Simulation summary

* K2SrMgP2 (space group P-4m2): HSEsol computed E_g^dir 2.011 eV